First-principles data

In<sub>5</sub>As<sub>3</sub>Se<sub>3</sub> (#25); a fit to the RPA's screening (on r2SCAN's bands); inverse range of the dielectric screening 1.14 Å⁻¹
NbZr<sub>2</sub>Ge<sub>2</sub> (#127), (310) facet; r²SCAN; E<sub>vac</sub> − E<sub>F</sub> 4.0 eV
ReIn<sub>36</sub>Te<sub>18</sub>Se<sub>17</sub> (#156); r2SCAN+rVV10 (remark: the magnetic order is undecided); maximum on-site magnetic moment 2.27 Bohr magnetons; μ_0M_s 0.02 T; FM stabilisation energy against the most favourable competing order 1 meV per magnetic atom
Li<sub>2</sub>CsCl<sub>3</sub> (#60); r²SCAN; calculated VBM–CBM gap 6.2 eV
Cu2HgSnTeS3 (Cm); the study of doping limits (r2SCAN, against HSE06's band edges); n-type doping limit (E<sub>CBM</sub> − E<sub>F</sub>) -0.19 eV; Fermi-level limit for hole doping, measured upward from the top of the valence band 0.03 eV; doping limit (lesser of n-type and p-type) -0.19 eV
ordered InTe<sub>0.5</sub>Se<sub>0.5</sub> (#187); HSE06; calculated minimum direct energy gap 0.70 eV; calculated band gap in the presence of spin-orbit coupling 0.58 eV
cubic SnCa<sub>2</sub>, (110) facet; r2SCAN+rVV10; specific surface energy 0.7 J/m^2
TlSc<sub>4</sub>S<sub>2</sub> (#63); r2SCAN+rVV10; mass density 5.22 g cm⁻³; ΔE vs. competing phases -1 meV atom⁻¹; cohesion energy 5.04 eV/atom; D(E<sub>F</sub>) 0.64 per eV per atom
ZnNi<sub>27</sub>Si<sub>26</sub> (#221), (211) facet, no spin; r²SCAN; specific surface energy 0.7 J/m^2
InSb3Te6 (R-3m); r2SCAN+rVV10; shear elastic modulus 18 GPa; Young's modulus (Y) 45 GPa
Ag<sub>3</sub>SbS<sub>4</sub> (#31), substitutional Au impurity at the Ag site (Au<sub>Ag</sub>); the study of a defect (r2SCAN, against HSE06's band edges); E<sub>form</sub> (mid-gap Fermi level, growth conditions favoring the defect) 0.61 eV; ΔH<sub>f</sub> of the defect at E<sub>F</sub> = E<sub>VBM</sub> + E<sub>g</sub>/2 on its energetically preferred site, in its most favorable growth limit 0.61 eV
FeBaF<sub>4</sub> (#36), (010) facet; r²SCAN; ionisation energy 3.6 eV
NiLa<sub>2</sub>O<sub>4</sub> (#64), Co at an interstitial site (Co<sub>i</sub>); r2SCAN+U (remark: with the framework broken); binding energy (BE) of one additional Co atom -4.30 eV
IrPrI (#164); r2SCAN+rVV10; ΔH<sub>f</sub> -1.2 eV/atom
La2Cu2In (P4/mbm); PBEsol; mass density 7.43 g cm⁻³; ΔE vs. competing phases -4 meV atom⁻¹; D(E<sub>F</sub>) 0.74 per eV per atom
MnNi7As2 (I4/mmm), (103) surface; r²SCAN; E<sub>vac</sub> − E<sub>F</sub> 4.5 eV
ordered Mg<sub>0.8</sub>Cd<sub>0.2</sub>Te (#82), gap: HSE06, wavelength: 589, thickness: 500; r2SCAN with independent particles and HSE06's gap; polarization-dependent absorption edge shift 0.00 eV; α(589 nm) 0.00 per μm; maximum theoretical power conversion efficiency (PCE) of a solar absorber layer 500 nm thick 4.7 %; independent-particle electronic dielectric constant 5.47; Abbe number 10.3
Al<sub>2</sub>SiTe (#122); r2SCANh; calculated VBM–CBM gap 1.7 eV
Al<sub>2</sub>GeO<sub>5</sub> (#58); HSE06; calculated minimum direct energy gap 5.70 eV
Ir<sub>2</sub>Ni<sub>3</sub> (#139); r²SCAN; rms group velocity of electrons at the Fermi energy 3.79 10⁵ m/s; plasma frequency along the a axis 6.42 eV; ω<sub>p</sub>,b 6.42 eV; plasma frequency ω<sub>p</sub> along c 5.29 eV
Al<sub>2</sub>GeTe (#122), substitutional Ni impurity at the Al site (Ni<sub>Al</sub>); the study of a defect (r2SCAN, against HSE06's band edges); E<sub>form</sub> (mid-gap Fermi level, growth conditions favoring the defect) 3.15 eV
Ni<sub>3</sub>Ca<sub>2</sub>O<sub>8</sub> (#12); r2SCAN+U+rVV10; V/N 11 Å^3/atom
orthorhombic GaLaO<sub>3</sub>, H at an interstitial site (H<sub>i</sub>); r2SCAN, against HSE06's band edges; donor depth below E<sub>c</sub> 1.20 eV; deepest defect level measured from the nearest band edge 1.20 eV; acceptor CTL w.r.t. VBM 4.21 eV; defect formation energy of interstitial hydrogen in the +1 charge state for E<sub>F</sub> at the top of the valence band -1.34 eV
Ca2TiSnO6 (P21/c); the study of doping limits (r2SCAN, against HSE06's band edges); Fermi-level limit for hole doping, measured upward from the top of the valence band 1.55 eV; n-type doping limit (E<sub>CBM</sub> − E<sub>F</sub>) 0.06 eV